First-principles data

* a-In2O3, reaction In-O + H2 → In-H + H-O of one molecule with one In-O bond, reaction at one typical 2.11 Å bond, where the attacked In has 5 O ligands and the departing O binds 4 In at 99°, 117° and 126° to that bond: PBE0-D3(BJ) on r²SCAN+rVV10 geometries (remark: barely checked against measurements; a learned potential made the glass; other bonds change too; probably about 0.2 eV too low, to judge by coupled cluster on molecules; the search is unsure in glasses with a metal; reducing the cations instead may be far more favourable) transition-state energy relative to the gas-phase molecule and pristine glass 1.79 eV, activation barrier ΔE‡ referenced to the molecule's most stable precursor state at the bond 0.41 eV
* a-GeSe2, reaction Ge-Se + H2S → Ge-SH + H-Se of one molecule with one Ge-Se bond, attack at the Ge of one GeSe4 unit, 2.38 Å bond picked for low final-state energy, leaving Se shared by 2 Ge with a bridging angle of 81°: r²SCAN on r²SCAN+rVV10 geometries (remark: barely checked against measurements; a learned potential made the glass; probably about 0.2 eV too low, to judge by coupled cluster on molecules) transition-state energy relative to the gas-phase molecule and pristine glass 1.14 eV, activation barrier ΔE‡ referenced to the molecule's most stable precursor state at the bond 1.26 eV
* a-TeO2, reaction Te-O + NH3 → Te-NH2 + H-O of one molecule with one Te-O bond, lowest located in a site search for this bond type: r²SCAN on r²SCAN+rVV10 geometries (remark: barely checked against measurements; a learned potential made the glass; probably about 0.2 eV too low, to judge by coupled cluster on molecules) transition-state energy relative to the gas-phase molecule and pristine glass 0.91 eV
* borophosphosilicate glass with a 3:2:14 molar ratio of boron to phosphorus to silicon (model composition Si28B6P4O75), reaction P=O + H2 → P(H)-OH of one molecule with one P=O bond, one 1.45 Å P=O double bond chosen for a low-energy product, attacked P bonded to 4 O, the doubly bonded O bonded to 1 P: r²SCAN+rVV10 (remark: barely checked against measurements; the glass is a bond-switching model; other bonds change too; probably about 0.2 eV too low, to judge by coupled cluster on molecules) transition-state energy relative to the gas-phase molecule and pristine glass 2.05 eV, activation barrier ΔE‡ referenced to the molecule's most stable precursor state at the bond 1.72 eV
* hydroxylated (-111) surface of monoclinic HfO2, bearing 2.3 terminal and 2.3 bridging OH groups per square nanometre, reaction O-H* + Mn(EtCp)2 → O-Mn(EtCp)* + EtCpH (first ligand exchange), lateral cell area of 1.31 nm²: rev-vdW-DF2//r²SCAN+rVV10 (remark: r2SCAN+rVV10 missed its lab check on barriers; a lower path may exist; crowded by its periodic images; the gas's spin state is unsure) energy of the transition state above the separated reactants -0.71 eV
* hydroxylated anatase TiO2(001), with 4.7 terminal OH per nm², reaction O-Ti(NMe2)3* + O3 → O-Ti(NMe2)2(NMeCH2-OOOH)* (oxidant's insertion; following O-H* + Ti(NMe2)4 → O-Ti(NMe2)3* + HNMe2; the grafted Ti is bonded to one O of the surface), 1.28 nm² cell: r²SCAN+rVV10 (remark: not checked against measurements; one determinant describes ozone poorly; the starting surface has a lower form) energy of the transition state above the separated reactants -0.80 eV, ΔE‡_rev 1.74 eV
* non-crystalline SiCN hydrogenated to 21 at.% H (cell formula Si46N32C26H28), reaction Si-C + H2 → Si-H + H-C of one molecule with one Si-C bond, for one representative 1.91 Å Si–C bond, attacked Si coordinated by 2 N and 2 C, leaving C by 1 H and 3 Si, at 97°, 112° and 127° to the breaking bond: r²SCAN on r²SCAN+rVV10 geometries (remark: barely checked against measurements; the glass is a bond-switching model; other bonds change too; this glass's gap and easiest reactions may be those of defects; probably about 0.2 eV too low, to judge by coupled cluster on molecules) transition-state energy relative to the gas-phase molecule and pristine glass 2.79 eV, activation barrier ΔE‡ referenced to the molecule's most stable precursor state at the bond 2.75 eV
* a-GeS2, reaction Ge-S + H2S → Ge-SH + H-S of one molecule with one Ge-S bond, 3 typical bonds, averaged: PBE0-D3(BJ) on r²SCAN+rVV10 geometries (remark: barely checked against measurements; a learned potential made the glass; probably about 0.2 eV too low, to judge by coupled cluster on molecules) transition-state energy relative to the gas-phase molecule and pristine glass 1.18 eV, activation barrier ΔE‡ referenced to the molecule's most stable precursor state at the bond 1.07 eV
* a-Hf2Si2O5N2, reaction Hf-O + H2 → Hf-H + H-O of one molecule with one Hf-O bond, local environment of one bond selected as typical: 2.33 Å long, 5 O and 2 N on the attacked Hf, 1 Si and 2 Hf on the outgoing O, whose other bonds lie at 87° and 108° to it: r²SCAN+rVV10 (remark: barely checked against measurements; a learned potential made the glass; probably about 0.2 eV too low, to judge by coupled cluster on molecules; the search is unsure in glasses with a metal; the attacked bond doesn't fully break) transition-state energy relative to the gas-phase molecule and pristine glass 1.70 eV
* silicon (100)-(2×1) with a single chlorine on each dimer atom, etch step (*Si)2SiCl2 + Br(g) → (*Si)SiBrCl2 + *Si• (Br• breaking the Si-Si back bond; once the site has reacted with 1 Cl2), A = 1.18 nm² per surface cell: HSE06-D3(BJ)//r²SCAN+rVV10 with a CCSD(T) cluster correction (remark: this method missed its lab check on barriers; includes the strain of a crowded layer; semilocal DFT tends to lower or remove radicals' barriers; the path was followed in a higher electronic state; without the halogen atom's spin-orbit coupling) ΔETS (relative to the separated reactants) 0.10 eV
* a-LaAlO3, reaction Al-O + H2 → Al-H + H-O of one molecule with one Al-O bond, one typical bond, r(Al–O) = 1.78 Å, CN(attacked Al) = 4 O, CN(leaving O) = 2 Al + 1 La, θ at O = 114°, 122° relative to the bond: r²SCAN+rVV10 (remark: barely checked against measurements; a learned potential made the glass; other bonds change too; probably about 0.2 eV too low, to judge by coupled cluster on molecules; the search is unsure in glasses with a metal) transition-state energy relative to the gas-phase molecule and pristine glass 2.13 eV
* hydrogenated amorphous silicon-carbon alloy (a-SiC:H) with 42 at.% H (model composition Si40C44H60), reaction Si-CH3 + HBr → Si-Br + CH4 of one molecule with one Si-CH3 bond, site: one bond selected for low TS energy, length: 1.88 Å, attacked Si neighbours: 4 C, leaving C neighbours: 3 H + 1 Si, angles to the bond at C: 106°, 108°, 120°: PBE0-D3(BJ) on r²SCAN+rVV10 geometries (remark: barely checked against measurements; the glass is a bond-switching model; probably about 0.2 eV too low, to judge by coupled cluster on molecules) transition-state energy relative to the gas-phase molecule and pristine glass 1.16 eV, activation barrier ΔE‡ referenced to the molecule's most stable precursor state at the bond 0.77 eV
* β-Si3N4(0001) slab capped with 6.0 NH2/nm² and 6.0 NH/nm², etch step (*N)TiF3 + HCl(g) → *NH + TiClF3(g) (HCl breaking the last Ti-N back bond; once the site has reacted with 2 HF; Ti in place of the reacting Si atom; the site also has a dative bond to *NH; the site also has a dative bond to *NH2), 1.50 nm² slab model: r²SCAN+rVV10 (remark: this method missed its lab check on barriers; a higher saddle may lie on the way; a lower path may exist; the reference surface relaxed to a lower form) ΔETS vs. isolated reactants 2.96 eV, reverse barrier height measured from the adsorbed product state 3.20 eV
* SiOCN (amorphous, 11 at% H, model formula Si40O40N18C10H14), reaction Si-O + H2S → Si-SH + H-O of one molecule with one Si-O bond, at one 1.68 Å bond picked for a low product, with the attacked Si bonded to 2 O, 1 N and 1 C, and the leaving O to 2 Si at an angle of 153° to the bond: PBE0-D3(BJ) on r²SCAN+rVV10 geometries (remark: barely checked against measurements; the glass is a bond-switching model; probably about 0.2 eV too low, to judge by coupled cluster on molecules) transition-state energy relative to the gas-phase molecule and pristine glass 1.37 eV, activation barrier ΔE‡ referenced to the molecule's most stable precursor state at the bond 2.03 eV
* amorphous Si2N2O with 1.7 NH2, 3.4 OH and 3.4 NH per nm², etch step (*N)(*O)2SiF + HCl(g) → (*N)(*O)SiClF + *OH (HCl breaking the Si-O back bond), at the Si that starts bonded to F at 1.59, O at 1.62, O at 1.62 and N at 1.70 Å, whose 1.62 Å bond breaks, 1.18 nm² cell: rev-vdW-DF2//r²SCAN+rVV10 (remark: r2SCAN+rVV10 missed its lab check on barriers; its edge-sharing tetrahedra may be unusually reactive; one patch of a glass that a learned potential made; one site of one small amorphous model; the surface is metastable, as it has a lower form) ΔETS vs. isolated reactants 0.64 eV, backward activation energy Ea,b 0.47 eV
* a-HfSiO4, reaction Si-O + HBr → Si-Br + H-O of one molecule with one Si-O bond, lowest located in a site search for this bond type: r²SCAN on r²SCAN+rVV10 geometries (remark: barely checked against measurements; a learned potential made the glass; probably about 0.2 eV too low, to judge by coupled cluster on molecules; the search is unsure in glasses with a metal; the molecule may have easier ways to react; the attacked bond doesn't fully break; a higher saddle may lie on the way) transition-state energy relative to the gas-phase molecule and pristine glass 0.67 eV
* OH-terminated β-Ga2O3(010) with 5.8 terminal OH/nm² plus 5.8 bridging OH/nm², reaction O-H* + Sn(OMe)4 → O-Sn(OMe)3* + MeOH (first ligand exchange), lateral cell area of 1.37 nm²: rev-vdW-DF2//r²SCAN+rVV10 (remark: r2SCAN+rVV10 missed its lab check on barriers; a higher saddle may lie on the way) energy of the transition state above the separated reactants -1.91 eV, activation energy of the reverse reaction starting from the adsorbed products 0.02 eV
* α-cristobalite SiO2(101) with a single-silanol surface concentration of 4.9 × 10¹⁴ cm⁻², reaction Mg-O-H* + TiCl4 → Mg-O-TiCl3* + HCl (next cycle's ligand exchange; following O-H* + MgCp2 → O-Mg(C5H5)* + CpH and then O-Mg(C5H5)* + H2O → O-Mg(OH)* + CpH; the grafted Mg is bonded to two O and one OH of the surface), lateral cell size 1.63 nm²: r²SCAN+rVV10 (remark: this method missed its lab check on barriers; the reference surface relaxed to a lower form; the starting fragment isn't quite the equation's) ΔETS (vs. separated reactants) -0.61 eV, Ea,rev (from adsorbed products) 0.27 eV
* phosphosilicate glass with one P to eight Si (modelled as Si32P4O74), reaction P=O + H2 → P(H)-OH of one molecule with one P=O bond, at one 1.45 Å bond picked as typical, with the attacked P bonded to O at 1.45, O at 1.57, O at 1.57 and O at 1.58 Å, and the double bond's O to 1 P: r²SCAN+rVV10 (remark: barely checked against measurements; the glass is a bond-switching model; probably about 0.2 eV too low, to judge by coupled cluster on molecules) transition-state energy relative to the gas-phase molecule and pristine glass 2.24 eV, activation barrier ΔE‡ referenced to the molecule's most stable precursor state at the bond 2.35 eV
* a-Ta2O5, reaction Ta-O + H2S → Ta-SH + H-O of one molecule with one Ta-O bond, single reaction site picked for a low TS: breaking bond 2.01 Å, first shell of attacked Ta 5 O, first shell of leaving O 3 Ta, angles to the bond at leaving atom 100° and 141°: rev-vdW-DF2 on r²SCAN+rVV10 geometries (remark: barely checked against measurements; a learned potential made the glass; probably about 0.2 eV too low, to judge by coupled cluster on molecules; the search is unsure in glasses with a metal; the attacked bond doesn't fully break; the product is barely a minimum) transition-state energy relative to the gas-phase molecule and pristine glass 0.80 eV, activation barrier ΔE‡ referenced to the molecule's most stable precursor state at the bond 0.77 eV